formation of the SnBrI2⁺/I⁻ ion pair in electron collisions with free SnBrI3 molecules by CCSD(T)//ωB97X-D3(BJ) (remark: not checked against measurements) -> thermodynamic threshold energy at 0 K 7.15 eV
gas-phase dissociative electron attachment e⁻ + Cu(acac)(N2) → Cu(N2) + acac⁻, acac: acetylacetonato by B2GP-PLYP-D3(BJ)//ωB97X-D3(BJ) (remark: not checked against measurements; a ligand is only loosely held, with no true bond) -> thermodynamic threshold energy at 0 K 1.55 eV
Pt in place of one Mo atom 3.1 Å below the Si-terminated tetragonal MoSi2(112) surface by r2SCAN+rVV10 on rescaled rev-vdW-DF2 geometries (remark: the same calculation in rev-vdW-DF2 missed its lab check on pure metals) -> formation energy of substitutional Pt on the Mo site (referenced to the elemental solids) 1.13 eV, seg. energy (ref. like site at depth 5.0 Å, negative favors this site) -0.44 eV
Au substitutional at the Se site of freestanding single-layer InSe by rev-vdW-DF2 (remark: not checked against measurements) -> formation energy when neutral (from fcc Au and solid Se) 2.51 eV